Computed values

At the Stillinger-Weber (force field) level, CdZn3S4 (I-42m) shows an average volume per atom of 21.0 Å³ per atom.
According to r2SCAN, GaSiGe2C3N (Pm) has a directionally averaged hole effective mass (harmonic mean) of 0.545 m0.